r2SCAN+rVV10 run on initially bare Au(100), after adsorbing 17.8 S per nm², 1.34 nm² cell (remark: a rebuilt layer, which a real surface needn't reach; from a provisional projection) finished: mean Au–Au back-bond ICOHP before modification (intact bonds, lifted surface Au bonded to 2 added S) = -0.69 eV, average ICOHP per intact back bond to Au on the modified surface (raised surface Au coordinated by 2 added S) = -0.40 eV